First-principles data

Compound, Symmetry, System, Functional, Volume [Å³/atom]
BiSbO2Te2, Cmmm, at 4.5 GPa, PET-OMat-S (machine-learned potential), 22.8
IrAgCd₄Al₂, R3m, at a pressure of 5 GPa, DFT (PBE), 19.1